Simulation summary

Q: What does r2SCAN give for CrAl3 (I4/mmm, #139)?
A: The average Al 2p3/2 screening shift is 0.22 eV.

Q: What does r2SCAN give for Hf2Al3C4 (P6_3/mmc, #194) (element: Al)?
A: The average Al 2p3/2 screening shift is 0.91 eV.